Relaxed structures from a DFT study of Cl at the Σ3 (112)[1-10] symmetric tilt grain boundary in bcc W

They can include metastable forms and reference structures, such as a clean host or a free molecule. Learned potentials proposed many of the starting structures, and made any amorphous part.

A periodic cell (1 Cl and 119 W atoms), relaxed in r2SCAN with the first 18 atoms held:
120
Lattice="8.9633 0 0 4.4816 8.2333 0 0 0 26.0521" pbc="T T T"
W 4.482 0.479 0
W 8.963 0.479 0
W 4.482 3.223 0
W 8.963 3.223 0
W 4.482 5.967 0
W 8.963 5.967 0
W 2.241 2.288 1.37
W 6.722 2.288 1.37
W 6.722 5.033 1.37
W 11.204 5.033 1.37
W 6.722 7.777 1.37
W 11.204 7.777 1.37
W 2.241 2.288 24.682
W 6.722 2.288 24.682
W 6.722 5.033 24.682
W 11.204 5.033 24.682
W 6.722 7.777 24.682
W 11.204 7.777 24.682
W 4.482 1.374 2.63
W 8.964 1.375 2.631
W 4.482 4.119 2.63
W 8.963 4.119 2.63
W 4.481 6.863 2.629
W 8.963 6.863 2.629
W 2.24 0.437 3.931
W 6.722 0.441 3.93
W 2.241 3.185 3.928
W 6.722 3.184 3.929
W 6.722 5.928 3.929
W 11.204 5.929 3.929
W 4.482 2.268 5.212
W 8.962 2.269 5.212
W 4.486 5.015 5.212
W 8.959 5.014 5.212
W 4.482 7.761 5.217
W 8.963 7.761 5.216
W 6.723 1.349 6.516
W 2.242 1.355 6.505
W 2.241 4.089 6.514
W 6.723 4.09 6.513
W 6.723 6.844 6.52
W 11.205 6.839 6.504
W 4.485 0.439 7.807
W 8.963 0.439 7.806
W 4.481 3.18 7.8
W 8.967 3.18 7.8
W 4.479 5.917 7.79
W 8.969 5.917 7.789
W 2.242 2.248 9.109
W 6.724 2.255 9.107
W 6.724 5.003 9.083
W 11.206 5.009 9.086
W 6.723 7.743 9.082
W 11.205 7.743 9.088
W 4.464 6.811 10.345
W 8.984 6.811 10.346
W 4.49 1.329 10.396
W 8.959 1.33 10.395
W 4.485 4.069 10.385
W 8.964 4.07 10.384
W 2.244 3.187 11.643
W 6.724 5.925 11.6
W 6.726 0.422 11.653
W 6.726 3.19 11.661
W 11.207 5.882 11.662
Cl 2.245 0.098 12.134
W 4.52 2.315 13.019
W 8.933 2.313 13.018
W 4.497 5.024 13.021
W 8.953 5.024 13.02
W 4.486 7.735 13.009
W 8.966 7.736 13.01
W 6.725 0.489 14.39
W 6.725 3.229 14.402
W 2.244 3.254 14.379
W 6.725 5.969 14.417
W 11.207 6 14.396
W 2.245 0.567 14.47
W 4.486 1.401 15.667
W 8.964 1.401 15.667
W 4.479 4.146 15.661
W 8.971 4.146 15.66
W 4.488 6.889 15.653
W 8.962 6.889 15.653
W 2.243 2.333 16.964
W 6.725 2.322 16.957
W 6.725 5.066 16.961
W 11.207 5.073 16.955
W 6.724 7.809 16.961
W 11.206 7.815 16.951
W 4.485 0.486 18.244
W 8.964 0.486 18.244
W 4.482 3.232 18.245
W 8.967 3.232 18.245
W 4.482 5.976 18.244
W 8.966 5.976 18.244
W 2.242 1.392 19.541
W 6.724 1.394 19.542
W 6.723 4.138 19.541
W 11.205 4.14 19.541
W 6.724 6.88 19.544
W 11.205 6.883 19.54
W 4.481 2.3 20.836
W 8.963 2.3 20.836
W 4.481 5.045 20.837
W 8.963 5.045 20.837
W 4.482 7.789 20.838
W 8.963 7.789 20.838
W 2.24 0.464 22.124
W 6.722 0.462 22.124
W 2.241 3.206 22.123
W 6.722 3.207 22.124
W 6.722 5.951 22.122
W 11.204 5.951 22.123
W 4.482 1.387 23.421
W 8.963 1.387 23.421
W 4.482 4.13 23.421
W 8.962 4.131 23.421
W 4.481 6.875 23.421
W 8.962 6.875 23.42

A periodic cell (1 Cl and 119 W atoms), relaxed in r2SCAN with the first 18 atoms held:
120
Lattice="8.9633 0 0 4.4816 8.2333 0 0 0 26.0521" pbc="T T T"
W 4.482 0.479 0
W 8.963 0.479 0
W 4.482 3.223 0
W 8.963 3.223 0
W 4.482 5.967 0
W 8.963 5.967 0
W 2.241 2.288 1.37
W 6.722 2.288 1.37
W 6.722 5.033 1.37
W 11.204 5.033 1.37
W 6.722 7.777 1.37
W 11.204 7.777 1.37
W 2.241 2.288 24.682
W 6.722 2.288 24.682
W 6.722 5.033 24.682
W 11.204 5.033 24.682
W 6.722 7.777 24.682
W 11.204 7.777 24.682
W 4.482 1.392 2.635
W 8.963 1.39 2.636
W 4.482 4.135 2.634
W 8.964 4.138 2.634
W 4.481 6.879 2.634
W 8.964 6.881 2.633
W 2.241 0.478 3.933
W 6.723 0.479 3.933
W 2.242 3.22 3.93
W 6.722 3.221 3.93
W 6.719 5.966 3.931
W 11.209 5.966 3.93
W 4.482 2.317 5.224
W 8.964 2.321 5.215
W 4.482 5.061 5.227
W 8.963 5.056 5.224
W 4.482 7.813 5.231
W 8.963 7.804 5.216
W 2.243 1.424 6.516
W 6.723 1.424 6.517
W 6.727 4.164 6.51
W 11.203 4.164 6.51
W 6.729 6.9 6.501
W 11.199 6.9 6.502
W 4.483 0.504 7.801
W 8.965 0.497 7.792
W 4.484 3.258 7.819
W 8.966 3.25 7.828
W 4.484 6.003 7.809
W 8.965 6.003 7.811
W 2.259 2.364 9.103
W 6.71 2.362 9.103
W 6.728 5.101 9.097
W 11.204 5.101 9.097
W 6.743 7.841 9.059
W 11.188 7.841 9.058
W 4.484 1.445 10.397
W 4.484 4.208 10.395
W 8.965 4.199 10.401
W 4.484 6.946 10.383
W 8.966 6.918 10.407
Cl 8.964 1.187 10.881
W 2.241 0.595 11.64
W 6.726 0.595 11.64
W 2.28 3.373 11.652
W 6.687 3.372 11.652
W 6.71 6.09 11.661
W 11.22 6.089 11.661
W 4.484 2.227 13.048
W 8.964 2.264 13.036
W 8.965 4.986 13.044
W 8.965 7.732 13.043
W 4.484 4.962 13.065
W 4.483 7.642 13.143
W 2.241 0.36 14.381
W 6.726 0.361 14.382
W 2.233 3.1 14.388
W 6.733 3.1 14.388
W 6.738 5.84 14.394
W 11.192 5.839 14.393
W 4.483 1.292 15.658
W 8.965 1.293 15.666
W 4.483 4.035 15.663
W 8.965 4.034 15.665
W 4.483 6.784 15.656
W 8.965 6.785 15.661
W 2.241 2.223 16.953
W 6.725 2.224 16.954
W 6.721 4.969 16.957
W 11.208 4.969 16.957
W 6.724 7.714 16.953
W 11.205 7.714 16.953
W 4.483 0.407 18.244
W 8.965 0.403 18.245
W 4.484 3.149 18.247
W 8.965 3.151 18.244
W 8.964 5.895 18.245
W 4.483 5.893 18.253
W 2.241 1.328 19.539
W 6.723 1.328 19.538
W 2.24 4.072 19.539
W 6.724 4.072 19.539
W 6.724 6.817 19.539
W 11.204 6.817 19.539
W 4.481 2.251 20.837
W 8.963 2.251 20.838
W 4.481 4.996 20.836
W 8.963 4.995 20.838
W 4.481 7.74 20.84
W 8.963 7.74 20.838
W 2.24 0.428 22.123
W 6.721 0.428 22.123
W 2.241 3.172 22.123
W 6.72 3.172 22.123
W 6.721 5.916 22.123
W 11.204 5.916 22.123
W 4.481 1.367 23.421
W 8.963 1.369 23.421
W 4.481 4.112 23.422
W 8.963 4.112 23.422
W 4.481 6.856 23.42
W 8.963 6.857 23.42

A periodic cell (1 Cl and 119 W atoms), relaxed in r2SCAN with the first 18 atoms held:
120
Lattice="8.9633 0 0 4.4816 8.2333 0 0 0 26.0521" pbc="T T T"
W 4.482 0.479 0
W 8.963 0.479 0
W 4.482 3.223 0
W 8.963 3.223 0
W 4.482 5.967 0
W 8.963 5.967 0
W 2.241 2.288 1.37
W 6.722 2.288 1.37
W 6.722 5.033 1.37
W 11.204 5.033 1.37
W 6.722 7.777 1.37
W 11.204 7.777 1.37
W 2.241 2.288 24.682
W 6.722 2.288 24.682
W 6.722 5.033 24.682
W 11.204 5.033 24.682
W 6.722 7.777 24.682
W 11.204 7.777 24.682
W 4.481 1.378 2.631
W 8.963 1.379 2.632
W 4.482 4.123 2.631
W 8.964 4.123 2.631
W 4.481 6.868 2.631
W 8.963 6.867 2.63
W 2.241 0.449 3.927
W 6.722 0.449 3.926
W 2.241 3.193 3.928
W 6.722 3.193 3.927
W 6.723 5.938 3.928
W 11.204 5.938 3.927
W 4.482 2.282 5.215
W 8.963 2.279 5.216
W 4.483 5.025 5.215
W 8.962 5.026 5.215
W 4.481 7.77 5.214
W 8.963 7.771 5.213
W 2.241 1.372 6.514
W 6.724 1.37 6.511
W 2.243 4.114 6.507
W 6.721 4.114 6.509
W 6.719 6.86 6.51
W 11.21 6.857 6.504
W 4.484 0.454 7.8
W 8.965 0.461 7.819
W 4.482 3.2 7.811
W 8.963 3.206 7.801
W 4.484 5.945 7.81
W 8.962 5.946 7.805
W 2.243 2.287 9.094
W 6.729 2.287 9.089
W 6.721 5.036 9.085
W 11.203 5.033 9.087
W 6.725 7.777 9.093
W 11.202 7.77 9.087
W 4.485 1.357 10.388
W 8.989 1.37 10.377
W 4.474 4.097 10.397
W 8.98 4.111 10.379
W 4.485 6.846 10.396
W 8.961 6.848 10.382
W 6.679 0.397 11.612
W 6.714 3.241 11.621
W 6.728 5.938 11.648
W 2.261 0.449 11.659
W 2.229 3.177 11.668
W 11.203 5.919 11.659
Cl 8.202 1.85 13.027
W 4.486 2.234 13.026
W 4.505 5.008 13.025
W 8.956 5.027 13.025
W 4.524 7.696 13.025
W 8.967 7.715 13.025
W 6.678 0.405 14.442
W 2.26 0.462 14.39
W 2.228 3.189 14.382
W 6.712 3.25 14.428
W 6.727 5.948 14.403
W 11.203 5.928 14.394
W 4.484 1.363 15.663
W 8.989 1.377 15.674
W 4.474 4.104 15.655
W 8.979 4.119 15.673
W 4.485 6.852 15.656
W 8.96 6.855 15.67
W 2.243 2.294 16.958
W 6.728 2.294 16.962
W 6.721 5.042 16.966
W 11.203 5.04 16.965
W 6.725 7.783 16.958
W 11.202 7.777 16.965
W 8.964 0.466 18.232
W 4.482 3.205 18.241
W 8.963 3.211 18.25
W 4.484 5.95 18.242
W 8.962 5.951 18.247
W 4.483 0.459 18.252
W 2.24 1.377 19.537
W 6.724 1.374 19.541
W 2.242 4.119 19.544
W 6.721 4.119 19.542
W 6.718 6.864 19.541
W 11.21 6.862 19.548
W 4.481 2.285 20.837
W 8.962 2.283 20.836
W 4.482 5.028 20.836
W 8.961 5.03 20.837
W 4.481 7.774 20.837
W 8.962 7.775 20.838
W 2.24 0.452 22.124
W 6.72 0.452 22.125
W 2.24 3.196 22.123
W 6.722 3.196 22.124
W 6.722 5.94 22.124
W 11.204 5.941 22.124
W 4.481 1.38 23.421
W 8.963 1.381 23.42
W 4.481 4.124 23.421
W 8.963 4.125 23.421
W 4.48 6.869 23.42
W 8.962 6.869 23.422

A periodic cell (1 Cl and 120 W atoms), relaxed in r2SCAN with the first 18 atoms held:
121
Lattice="8.9633 0 0 4.4816 8.2333 0 0 0 26.0521" pbc="T T T"
W 4.482 0.479 0
W 8.963 0.479 0
W 4.482 3.223 0
W 8.963 3.223 0
W 4.482 5.967 0
W 8.963 5.967 0
W 2.241 2.288 1.37
W 6.722 2.288 1.37
W 6.722 5.033 1.37
W 11.204 5.033 1.37
W 6.722 7.777 1.37
W 11.204 7.777 1.37
W 2.241 2.288 24.682
W 6.722 2.288 24.682
W 6.722 5.033 24.682
W 11.204 5.033 24.682
W 6.722 7.777 24.682
W 11.204 7.777 24.682
W 4.482 1.379 2.621
W 8.963 1.379 2.621
W 4.481 4.123 2.621
W 8.963 4.123 2.621
W 4.481 6.868 2.621
W 8.963 6.867 2.621
W 6.722 0.45 3.915
W 2.24 0.451 3.914
W 2.24 3.195 3.913
W 6.722 3.194 3.915
W 6.721 5.938 3.913
W 11.203 5.937 3.915
W 4.481 2.281 5.195
W 8.963 2.282 5.197
W 4.479 5.026 5.197
W 8.964 5.025 5.197
W 4.479 7.772 5.196
W 8.965 7.769 5.192
W 2.242 1.371 6.481
W 6.726 1.372 6.486
W 2.24 4.113 6.491
W 6.723 4.113 6.484
W 6.72 6.855 6.472
W 11.205 6.861 6.488
W 4.489 0.454 7.769
W 8.965 0.46 7.783
W 4.48 3.205 7.773
W 8.967 3.204 7.785
W 4.479 5.949 7.775
W 8.967 5.944 7.776
W 6.728 7.754 9.01
W 2.241 2.281 9.07
W 6.723 2.291 9.056
W 6.724 5.037 9.053
W 11.203 5.046 9.054
W 11.211 7.782 9.067
W 4.503 1.377 10.337
W 4.461 4.138 10.341
W 8.954 1.372 10.362
W 8.947 4.116 10.371
W 8.989 6.833 10.352
W 4.483 6.868 10.371
W 2.391 0.303 11.48
W 6.718 0.465 11.625
W 2.257 3.316 11.563
W 6.607 3.253 11.605
W 6.72 5.932 11.641
W 11.207 5.979 11.645
Cl 1.592 1.687 13.025
W 4.506 2.271 13.026
W 8.5 2.384 13.028
W 4.461 5.032 13.026
W 8.931 5.062 13.026
W 4.466 7.737 13.025
W 9.036 7.748 13.026
W 6.717 0.466 14.428
W 6.604 3.256 14.446
W 6.719 5.934 14.411
W 11.206 5.98 14.408
W 2.255 3.316 14.488
W 2.391 0.305 14.573
W 4.502 1.379 15.715
W 8.954 1.373 15.69
W 4.461 4.138 15.711
W 8.946 4.117 15.682
W 8.989 6.834 15.7
W 4.482 6.869 15.681
W 2.241 2.283 16.982
W 6.722 2.292 16.997
W 6.723 5.037 16.999
W 11.203 5.046 16.998
W 6.728 7.755 17.041
W 11.211 7.783 16.986
W 4.488 0.455 18.283
W 8.965 0.46 18.269
W 4.48 3.206 18.279
W 8.966 3.204 18.266
W 4.479 5.949 18.277
W 8.967 5.944 18.276
W 2.241 1.372 19.572
W 6.726 1.373 19.566
W 2.239 4.114 19.561
W 6.723 4.114 19.568
W 6.72 6.856 19.58
W 11.205 6.862 19.564
W 4.481 2.281 20.858
W 8.963 2.283 20.855
W 4.479 5.027 20.856
W 8.964 5.026 20.855
W 4.479 7.773 20.857
W 8.964 7.77 20.86
W 6.722 0.45 22.137
W 2.24 0.451 22.138
W 2.239 3.195 22.139
W 6.722 3.195 22.137
W 6.721 5.938 22.139
W 11.204 5.937 22.137
W 4.482 1.379 23.431
W 8.962 1.38 23.431
W 4.481 4.123 23.432
W 8.963 4.123 23.431
W 4.481 6.868 23.432
W 8.963 6.867 23.431

A slab (1 Cl and 120 W atoms), relaxed in r2SCAN with the first 18 atoms held:
121
Lattice="8.9633 0 0 4.4816 8.2333 0 0 0 37.33" pbc="T T F"
W 2.239 2.252 17.942
W 6.721 2.252 17.942
W 6.721 4.997 17.942
W 11.203 4.997 17.942
W 6.721 7.741 17.942
W 11.203 7.741 17.942
W 4.48 0.487 19.323
W 8.961 0.487 19.323
W 4.48 3.231 19.323
W 8.962 3.231 19.323
W 4.48 5.976 19.323
W 8.962 5.976 19.323
W 2.239 2.33 20.679
W 6.721 2.33 20.679
W 6.721 5.074 20.679
W 11.203 5.074 20.679
W 6.721 7.819 20.679
W 11.203 7.819 20.679
W 4.489 2.188 6.504
W 8.971 2.188 6.504
W 4.489 4.932 6.504
W 8.971 4.932 6.504
W 4.489 7.676 6.504
W 8.971 7.676 6.504
W 2.247 0.42 7.601
W 6.729 0.42 7.601
W 2.247 3.164 7.601
W 6.729 3.164 7.601
W 6.729 5.909 7.601
W 11.21 5.909 7.601
W 4.487 1.376 8.912
W 8.968 1.376 8.912
W 4.487 4.121 8.912
W 8.968 4.121 8.912
W 4.487 6.865 8.912
W 8.968 6.865 8.912
W 2.244 2.276 10.196
W 6.726 2.276 10.196
W 6.726 5.02 10.196
W 11.207 5.02 10.196
W 6.726 7.764 10.196
W 11.207 7.765 10.196
W 4.485 0.435 11.521
W 8.966 0.435 11.521
W 4.485 3.179 11.521
W 8.966 3.179 11.521
W 4.484 5.924 11.521
W 8.966 5.924 11.521
W 2.243 1.34 12.796
W 6.724 1.341 12.796
W 2.243 4.085 12.796
W 6.724 4.085 12.796
W 6.724 6.829 12.796
W 11.206 6.829 12.796
W 4.482 2.265 14.095
W 8.964 2.265 14.095
W 4.482 5.009 14.095
W 8.964 5.009 14.095
W 4.482 7.753 14.095
W 8.964 7.753 14.095
W 2.241 0.425 15.376
W 6.722 0.426 15.376
W 2.241 3.17 15.376
W 6.723 3.17 15.376
W 6.723 5.914 15.376
W 11.204 5.914 15.376
W 4.481 1.354 16.684
W 8.963 1.354 16.684
W 4.481 4.098 16.684
W 8.963 4.098 16.684
W 4.481 6.843 16.684
W 8.963 6.843 16.684
W 4.481 1.415 21.954
W 8.962 1.415 21.954
W 4.481 4.16 21.954
W 8.963 4.16 21.955
W 4.481 6.904 21.954
W 8.963 6.903 21.954
W 2.24 0.493 23.245
W 6.721 0.493 23.248
W 6.721 3.239 23.248
W 6.721 5.983 23.248
W 11.203 5.984 23.248
W 2.24 3.237 23.25
W 4.479 2.315 24.535
W 8.964 2.315 24.535
W 4.48 5.059 24.536
W 8.963 5.059 24.536
W 4.482 7.805 24.536
W 8.961 7.805 24.536
W 2.241 1.415 25.823
W 6.723 1.409 25.812
W 6.722 4.156 25.814
W 11.204 4.161 25.816
W 6.722 6.9 25.814
W 11.204 6.896 25.816
W 4.486 0.502 27.137
W 8.96 0.502 27.137
W 4.479 3.246 27.138
W 8.966 3.247 27.139
W 4.477 5.994 27.141
W 8.969 5.994 27.141
W 2.242 2.328 28.395
W 6.723 2.352 28.413
W 6.723 5.097 28.415
W 11.205 5.081 28.439
W 6.724 7.84 28.415
W 11.205 7.835 28.424
W 4.472 1.4 29.73
W 8.976 1.399 29.73
W 4.466 4.131 29.718
W 8.981 4.131 29.717
W 4.473 6.876 29.741
W 8.976 6.875 29.741
W 2.243 0.427 30.822
W 6.724 0.438 30.826
W 6.725 3.174 30.811
W 6.723 5.884 30.82
W 2.242 3.14 30.914
W 11.207 5.961 30.885
Cl 11.208 4.557 32.915

A slab (1 Cl and 119 W atoms), relaxed in r2SCAN with the first 18 atoms held:
120
Lattice="8.9633 0 0 4.4816 8.2333 0 0 0 37.33" pbc="T T F"
W 2.239 2.252 17.942
W 6.721 2.252 17.942
W 6.721 4.997 17.942
W 11.203 4.997 17.942
W 6.721 7.741 17.942
W 11.203 7.741 17.942
W 4.48 0.487 19.323
W 8.961 0.487 19.323
W 4.48 3.231 19.323
W 8.962 3.231 19.323
W 4.48 5.976 19.323
W 8.962 5.976 19.323
W 2.239 2.33 20.679
W 6.721 2.33 20.679
W 6.721 5.074 20.679
W 11.203 5.074 20.679
W 6.721 7.819 20.679
W 11.203 7.819 20.679
Cl 4.488 0.841 4.419
W 4.489 2.246 6.45
W 8.97 7.658 6.421
W 8.97 2.169 6.514
W 8.97 4.945 6.513
W 4.489 4.956 6.508
W 4.489 7.692 6.523
W 2.263 0.413 7.62
W 6.711 0.413 7.619
W 2.258 3.158 7.595
W 6.718 3.159 7.595
W 6.74 5.915 7.607
W 11.199 5.915 7.607
W 4.487 1.364 8.898
W 8.968 1.381 8.92
W 4.486 4.118 8.911
W 8.969 4.122 8.92
W 8.968 6.844 8.941
W 4.486 6.868 8.922
W 2.249 2.276 10.193
W 6.72 2.276 10.193
W 6.722 5.017 10.197
W 11.211 5.017 10.197
W 6.728 7.762 10.196
W 11.205 7.762 10.196
W 4.484 0.442 11.52
W 8.966 0.437 11.522
W 4.484 3.178 11.52
W 8.966 3.181 11.522
W 4.484 5.923 11.524
W 8.966 5.93 11.513
W 2.243 1.341 12.796
W 6.723 1.341 12.795
W 2.241 4.086 12.795
W 6.725 4.086 12.795
W 6.725 6.83 12.797
W 11.204 6.83 12.797
W 4.482 2.266 14.096
W 8.964 2.265 14.096
W 4.482 5.008 14.097
W 8.964 5.008 14.1
W 4.482 7.754 14.097
W 8.964 7.753 14.094
W 2.241 0.425 15.377
W 6.722 0.426 15.376
W 2.241 3.169 15.377
W 6.722 3.169 15.377
W 6.722 5.914 15.376
W 11.204 5.915 15.376
W 4.481 1.354 16.684
W 8.963 1.354 16.685
W 4.481 4.099 16.685
W 8.963 4.099 16.684
W 4.481 6.843 16.685
W 8.963 6.844 16.685
W 4.48 1.416 21.953
W 8.963 1.416 21.954
W 4.481 4.162 21.953
W 8.962 4.162 21.953
W 4.481 6.905 21.953
W 8.962 6.906 21.953
W 6.721 0.494 23.248
W 2.24 3.238 23.25
W 6.721 3.236 23.247
W 6.721 5.984 23.248
W 11.203 5.983 23.248
W 2.239 0.489 23.253
W 4.479 2.317 24.529
W 8.964 2.317 24.53
W 4.487 5.065 24.53
W 8.957 5.065 24.53
W 4.484 7.806 24.539
W 8.959 7.806 24.538
W 2.241 1.41 25.822
W 6.722 1.406 25.812
W 6.722 4.152 25.812
W 11.204 4.152 25.815
W 6.722 6.907 25.847
W 11.204 6.897 25.806
W 4.474 0.507 27.138
W 8.971 0.507 27.138
W 4.477 3.255 27.123
W 8.969 3.256 27.123
W 4.486 6 27.134
W 8.959 6.001 27.134
W 2.242 2.33 28.436
W 6.723 2.332 28.414
W 6.724 5.083 28.42
W 11.204 5.1 28.406
W 11.204 7.823 28.409
W 6.723 7.867 28.513
W 4.502 1.404 29.691
W 8.946 1.402 29.689
W 4.468 4.122 29.711
W 8.979 4.121 29.712
W 4.493 6.869 29.699
W 8.952 6.868 29.7
W 6.724 0.405 30.805
W 6.724 3.142 30.815
W 2.246 3.196 30.789
W 6.723 5.829 30.786
W 11.205 5.919 30.799
